| crystal | space group | case | method | remark | result |
|---|---|---|---|---|---|
| epsilon-InSe | P-6m2 | - | LDA (VWN) | doubtful: it includes the strain energy of another functional's geometry | energy relative to the R3m structure 0.49 meV/atom |
| MgCo6Ge6 | P6/mmm | +3.6% uniaxial deformation along [11-20] | DFT-r2SCAN | - | density of states within about 0.4 eV of the Fermi level 0.472 states/eV per atom; energy relative to the unstrained cell 12.43 meV/atom; uniaxial stress, positive in tension 8.570 GPa |